DFT results

tetragonal NiPtGa4 (P4/mmm) by r²SCAN => volume 16 Å³/atom
CaNi6Sn6 (Immm) by r²SCAN => plasma frequency 3.14 eV, rms Fermi velocity 3.17 ×10⁵ m/s, resistivity times mean free path 17.2 ×10⁻¹⁶ Ω m², lowest plasma frequency 2.50 eV, highest plasma frequency 3.91 eV, resistivity times mean free path along best axis 11.9 ×10⁻¹⁶ Ω m²
CuPdCl4 (P-1) by r2SCAN+rVV10 => elastic constant (C44) 11.4 GPa, elastic constant (C55) 7.1 GPa, elastic constant (C66) 5.6 GPa, elastic constant (C14) -2.9 GPa, elastic constant (C15) -0.5 GPa, elastic constant (C16) -0.6 GPa
monoclinic CsTaPS6 (P21/c) by r2SCAN+rVV10 => mean Bader basin volume (Cs) 39.1 Å³, mean Bader basin volume (Ta) 12.0 Å³, mean Bader basin volume (P) 10.0 Å³, mean Bader basin volume (S) 28.8 Å³
monoclinic Cs3Tl2InCl6 (C2/m) by r2SCAN+rVV10 shifted to the HSE06 gap => onset of direct absorption at 1 per μm 4.15 eV, calculated onset above band gap 0.42 eV, onset of direct absorption at 10 per μm 4.72 eV, direct absorption at 589 nm 0.00 per μm, efficiency of an ideal solar cell 0.5 μm thick by direct absorption 0.1 %
cubic Cu6PaO8Cl (Fm-3m) by r²SCAN => mean electron effective mass 3.60 m_e
NaAg2F4 (I41/amd) by r²SCAN => site moments (Ag) 0.31 μB, site moments (F) 0.10 μB
tetragonal HfPdPtAu (I-4m2) by r²SCAN => colour CIELAB (L*) 76, colour CIELAB (a*) 5, colour CIELAB (b*) -1, colour CIELAB (C*) 5
tetragonal Ir4PdIn5 (P4/mmm) by r²SCAN => absorption of a small sphere in water (400 to 700 nm) 18 μm²/μm³, absorption of a small sphere in water (700 to 1350 nm) 6.6 μm²/μm³
monoclinic Sm5As2O10Cl (C2/m) by HSE06 (remark: 4f levels left out) => calculated least direct gap 4.54 eV
K3Bi2(AsO4)3 (C2/c) by r2SCAN shifted to the HSE06 gap + spin-orbit coupling => refractive index at 589 nm (at 36° from c) 1.91, refractive index at 589 nm (along b) 1.93, refractive index at 589 nm (at 11° from a) 1.93
tetragonal MgTi2FeIr2Ga2 (P-4m2) by r²SCAN => formation energy -0.6 eV/atom
orthorhombic Mg3Zr2In3 (Pmmm) by r²SCAN => interband ε2 (0.5 eV) 12, interband ε2 (0.75 eV) 15, interband ε2 (1 eV) 18, interband ε2 (1.25 eV) 20, interband ε2 (1.5 eV) 22, interband ε2 (2 eV) 22
tetragonal SrHI (P4/nmm) by r2SCAN+rVV10 => hole mass (in the ab plane) 1.4 m_e, hole mass (along c) 0.36 m_e
cubic MnAl2 (Fd-3m) by r²SCAN => net magnetic moment 0.0 μB/atom
NaNiScF6 (P-31c) by r2SCAN+U shifted to the HSE06 gap => onset of direct absorption at 1 per μm 6.66 eV, calculated onset above band gap 0.06 eV, onset of direct absorption at 10 per μm 7.70 eV, direct absorption at 589 nm 0.00 per μm, efficiency of an ideal solar cell 0.5 μm thick by direct absorption 0.0 %
AgGa5Se8 (P-42m) by r2SCAN+rVV10 shifted to the HSE06 gap => calculated onset above band gap 0.30 eV, onset of direct absorption at 10 per μm 3.25 eV, direct absorption at 589 nm 2.6 per μm, efficiency of an ideal solar cell 0.5 μm thick by direct absorption 21.3 %
monoclinic Ba6Te3SeI2 (C2/m) by r2SCAN+rVV10 => electrons per atom (filled shells, Ba 5p) 6.0, band centre from the Fermi level (filled shells, Ba 5p) -15.00 eV, electrons per atom (filled shells, Te 5s) 1.8, band centre from the Fermi level (filled shells, Te 5s) -11.76 eV, electrons per atom (filled shells, Te 5p) 5.4, band centre from the Fermi level (filled shells, Te 5p) -3.49 eV
monoclinic Mg8In2Bi (C2/m) by r²SCAN => mean Bader charge (Mg) 0.99 e, mean Bader charge (In) -2.64 e, mean Bader charge (Bi) -2.63 e
rhombohedral MgCu9In2 (R-3m) by r²SCAN => formation energy 0.0 eV/atom
orthorhombic Ba(AsF3)(AsF6)2 (P212121) by r²SCAN => mean Bader basin volume (Ba) 24.3 Å³, mean Bader basin volume (As) 9.1 Å³, mean Bader basin volume (F) 15.2 Å³
cubic La4PtGa12 (Im-3m) by r²SCAN => permittivity at 633 nm (ε1) -9.0, permittivity at 633 nm (ε2) 33
Rb3Y2InO6 (C2/m) by HSE06 => calculated least direct gap 4.67 eV, calculated band gap with spin-orbit coupling 4.56 eV
C13H18N2O7 (P1) by r2SCAN+rVV10 => elastic constant (C11) 27.5 GPa, elastic constant (C12) 7.2 GPa, elastic constant (C13) 16.3 GPa, elastic constant (C22) 35.8 GPa, elastic constant (C23) 11.1 GPa, elastic constant (C33) 21.9 GPa